First-principles data

| compound | system | method | remark | ⁷¹Ga quadrupole coupling constant (C_Q) [MHz] | ηQ |
|---|---|---|---|---|---|
| amorphous InGaZnO4 | Ga atom (bonded to 4 O; 2.66 Å from the defect) at an O vacancy (charge +2; the missing O was bonded to 1 In, 2 Ga and 1 Zn; nearest metals In at 2.3 Å, Zn at 2.3 Å, Ga at 2.4 Å, Ga at 2.7 Å and Ga at 2.9 Å) | DFT (r2SCAN) | such values missed their lab check; a learned potential made the glass; includes a lasting rearrangement of the glass | -15.8 | 0.68 |